First-principles data

| Crystal | System | Method | Remark | Calculated E_g(doped) − E_g(undoped), taken between host-like band edges [eV] |
|---|---|---|---|---|
| Cl-doped SnO2 (P42/mnm, 1.56% of O sites substituted, 8.6×10²⁰ cm⁻³) | periodic doping, neutral dopants in a C_2v configuration, cell held at the pristine r2SCAN size and shape, no spin-orbit interaction | HSE06 on r²SCAN geometries | this method missed its lab check; another form is close in energy, and other methods may prefer it | -0.084 |
| 2H-WSe2 (P63/mmc) with a substitutional Nb_W density of 3.2×10²⁰ cm⁻³ (2% of the W sublattice) | layered bulk, neutral dopants in a periodic supercell, undoped r2SCAN+rVV10 lattice parameters, without SOC | TASK on r²SCAN+rVV10 geometries | the same calculation in HSE06 missed its lab check | -0.030 |
| Ge (Fd-3m) with Si on 0.463% of the Ge sites (2.0×10²⁰ cm⁻³) | periodic array of neutral dopants, at the undoped r2SCAN lattice, no spin-orbit coupling, conduction band edge taken at L | LAK on r²SCAN geometries | the same calculation in HSE06 missed its lab check | 0.004 |
| 4H-SiC (P63mc) with Ga on 0.781% of the Si sites (3.8×10²⁰ cm⁻³) | periodic array of neutral dopants, site beside 4 C (hexagonal), at the undoped r2SCAN lattice, site symmetry 3m, no spin-orbit coupling | TASK on r²SCAN geometries | the same calculation in HSE06 missed its lab check; another form is close in energy, and other methods may prefer it | -0.061 |
| 3C-SiC (F-43m) with P on 6.25% of the Si sites (3.0×10²¹ cm⁻³) | periodic array of neutral dopants, at the undoped r2SCAN lattice, no spin-orbit coupling | DFT (r2SCAN) | the same calculation in HSE06 missed its lab check | -0.005 |
| Si3Ge (space group P-4m2) in which Al replaces 0.694% of the Si atoms (2.5×10²⁰ cm⁻³) | ordered alloy, periodic array of neutral dopants, site beside 2 Si and 2 Ge, at the undoped r2SCAN lattice, site symmetry mm2, no spin-orbit coupling | TASK on r²SCAN geometries | the same calculation in HSE06 missed its lab check; another form is close in energy, and other methods may prefer it | -0.039 |
| Ge-doped GaN (P63mc, 1.39% of N sites substituted, 6.1×10²⁰ cm⁻³) | periodic dopants in the neutral charge state, lattice vectors of the r2SCAN-relaxed undoped host, spin-orbit effects omitted | LAK on r²SCAN geometries | not checked against measurements | 0.113 |
| In2O3 (Ia-3) with Ti on 3.12% of the In sites (9.5×10²⁰ cm⁻³) | periodic array of neutral dopants, site beside 6 O, at the undoped r2SCAN lattice, site symmetry 2, no spin-orbit coupling | DFT (r2SCAN) | the same calculation in HSE06 missed its lab check; another form is close in energy, and other methods may prefer it | 0.075 |
| Hf-doped ZnO (P63mc, 1.39% of Zn sites substituted, 5.9×10²⁰ cm⁻³) | periodic dopants in the neutral charge state, lattice vectors of the r2SCAN-relaxed undoped host, spin-orbit effects omitted | DFT (r2SCAN) | the same calculation in HSE06 missed its lab check | -0.028 |